Simulation summary

PBE0@PBE predicts that a two-dimensional (2D) nanosheet of monoclinic ordered GeAs0.5P0.5 (Cm, #8) (2 layers) has a calculated Eg^dir of 2.134 eV.